CaNiSi2 in Cmcm was studied in r²SCAN, where its 450 nm reflectance equals 37 %, its 550 nm reflectance equals 39 %, its 633 nm reflectance equals 44 % and its 650 nm reflectance equals 45 %.
Within r2SCAN+U, Rb2TlNpF8 in I-4m2 is found to have a volume per atom of 19.0 Å3/atom.
Within r²SCAN, MnCo4In in F-43m is found to have a ħω_p (intraband, unscreened) of 5.84 eV, a lowest plasmon frequency of 14.96 eV, a quasi-static Q_LSPR (−ε1/ε2) at 633 nm of 0.46, an absorptance averaged over the solar spectrum in the opaque limit of 31 %, a daylight transmittance of a 10 nm film of 28 % and an average interband contribution to Im(ε) in the 800–2500 nm range of 38.
ordered Sc3SiSe1.5S0.5 in C2/m was studied in r²SCAN, where its N_3d(EF) of Sc in states/(eV·Sc atom) equals 0.55, its N_3p(EF) of Si in states/(eV·Si atom) equals 0.094, its N_4p(EF) of Se in states/(eV·Se atom) equals 0.061 and its N_3p(EF) of S in states/(eV·S atom) equals 0.042.
Within r²SCAN, CaCuF6 in C2/m is found to have an electron effective mass at 5° from the a axis of 1.8 m_e, an electron effective mass at 5° from c* of 12 m_e and an electron effective mass along the b axis of 41 m_e.
YPuS3 in Pnma was studied in r²SCAN, where its E_f equals -2.29 eV/atom.
AgTe5 in Cmcm was studied in r2SCAN+rVV10, where its L* value equals 93, its CIELAB a* equals 0.00, its CIE b* equals 0.00 and its C*ab equals 0.00.
Ba2Sb3 in P2_1/c was studied in r2SCAN+rVV10, where its stiffness coefficient c46 equals -0.1 GPa.
SrMg8Ir4 in I4/mmm was studied in r²SCAN, where its Drude plasma energy ħΩ_p equals 3.64 eV, its Fermi-surface rms average of vF equals 4.22 ×10⁵ m/s, its ρλ equals 17.9 ×10⁻¹⁶ Ω m², its minimum plasma frequency equals 3.34 eV, its max. plasma freq. equals 3.79 eV and its ρλ along the most favorable axis equals 17.4 ×10⁻¹⁶ Ω m².
MgN2I2 in C2/m was studied in r2SCAN+rVV10, where its in-plane me* equals 0.47 m_e, its electron density-of-states effective mass equals 1.2 m_e, its Nc at 300 K equals 3.5e+19 cm⁻³, its ΔE to next CB equals 0.21 eV, its valence-band hole effective mass equals 2.0 m_e and its in-plane hole mass equals 1.3 m_e.
CaRu2As2 in I4/mmm was studied in r²SCAN, where its mean Ca Bader volume equals 13.7 Å^3, its mean Ru Bader volume equals 18.7 Å^3 and its mean As Bader volume equals 19.7 Å^3.
Within r²SCAN, TlAg2AlF6 in R-3 is found to have an electron effective mass m* of 0.73 m_e.
dichromium carbide in Pnma was studied in r²SCAN, where its average net Bader charge per Cr atom equals 0.80 e and its average net Bader charge per C atom equals -1.61 e.
LaMg2Co in Cmcm was studied in r²SCAN, where its number of electrons in occupied 5d states per La atom equals 2.9, its centre of gravity of the occupied La 5d states with respect to the Fermi energy equals -1.69 eV, its number of electrons in occupied 4f states per La atom equals 0.2, its centre of gravity of the occupied La 4f states with respect to the Fermi energy equals -1.12 eV, its number of electrons in occupied 3d states per Co atom equals 7.9 and its centre of gravity of the occupied Co 3d states with respect to the Fermi energy equals -1.99 eV.
Within r2SCAN+rVV10, Cs2K2TiO4 in I-42m is found to have an average net Bader charge per Cs atom of 0.82 e, an average net Bader charge per K atom of 0.81 e, an average net Bader charge per Ti atom of 2.12 e and an average net Bader charge per O atom of -1.35 e.
NaHg6In in Cmmm was studied in r²SCAN, where its density of states at the Fermi level with spin-orbit coupling equals 0.29 per eV per atom.
Within r²SCAN, La2Pt3Si5 in Ibam is found to have a product of resistivity and electron mean free path along the least favourable axis of 57.4 ×10⁻¹⁶ Ω m².
TiIr6Zn5 in Immm was studied in r²SCAN, where its 450 nm reflectance equals 51 %, its 550 nm reflectance equals 48 %, its 633 nm reflectance equals 48 % and its 650 nm reflectance equals 49 %.
LaMg2Ag3 in P4/mmm was studied in r²SCAN, where its volume per atom equals 20.8 Å3/atom.
Cs3Mg2GeBr9 in P-3m1 was studied in r2SCAN+rVV10, where its energy above the hull (EAH) equals 32 meV atom⁻¹, its cohesive energy of the solid equals 3.21 eV/atom and its theoretical density equals 4.35 g cm⁻³.
RbPuVF6 in Imma was studied in r2SCAN+U, where its number of electrons in occupied 4p states per Rb atom equals 6.0, its occupied Rb 4p band centre relative to the VBM equals -11.41 eV, its number of electrons in occupied 6d states per Pu atom equals 0.9, its occupied Pu 6d band centre relative to the VBM equals -6.98 eV, its number of electrons in occupied 5f states per Pu atom equals 5.2 and its occupied Pu 5f band centre relative to the VBM equals -1.53 eV.
C14H12BBrN2O2 in C2/m was studied in r2SCAN+rVV10, where its E(VB) − E(VB−1) equals 0.09 eV.
BaRh2GeAs in I4mm was studied in r²SCAN, where its reflectance dip wavelength equals 410 nm and its reflectance at the dip equals 35 %.
Within r2SCAN+rVV10, PrAuSb2 in P4/nmm is found to have a bulk modulus B0 of 78 GPa.
Within r²SCAN, ordered LaMg0.5Zn1.5Ga2 in P-4m2 is found to have an electronic density of states at the Fermi level N(EF) of 0.31 per eV per atom.
Within r²SCAN, K2ScIO6 in R-3m is found to have a number of electrons in occupied 2p states per O atom of 5.0 and an occupied O 2p band centre relative to the VBM of -2.46 eV.
Within r²SCAN, PaTc2Ga in P4/mmm is found to have an imaginary dielectric function ε2 (interband only) at 3 eV of 23 and an imaginary dielectric function ε2 (interband only) at 5 eV of 17.
Within r²SCAN, BaTaRuAs2 in I-4m2 is found to have a zz component of the As electric-field-gradient tensor in its principal axis system of 9.29 ×10²¹ V/m², a ηQ(As) of 0.22, an abs(CQ) for As of 69.9 MHz and a max. NQR freq. (As) of 35.2 MHz.
Within r²SCAN, RbCO in I4/mmm is found to have an E_f of -0.92 eV/atom.
Co5CrO12 in P-1 was studied in r2SCAN+U+rVV10, where its electron effective mass along [110] equals 6.5 m_e.
Sr3Rh4Cu2 in C2/m was studied in r²SCAN, where its net spin moment equals 0.00 μ_B/atom.
Within r²SCAN, BiGaCrO6 in P4_2nm is found to have an electron density-of-states effective mass of 8.8 m_e, a Nc at 300 K of 6.5e+20 cm⁻³, an E(next same-spin CB) − E(lowest CB) of 0.00 eV, a valence-band hole effective mass of 9.5 m_e, a hole density-of-states effective mass of 14 m_e and a valence band effective density of states Nv at 300 K of 1.3e+21 cm⁻³.